First-principles data

[PET-OMat-S (machine-learned potential)] LaCo2Ge2 (I4/mmm), (100) surface, 4.0 Å film: surface energy γ = 1.3 J m⁻²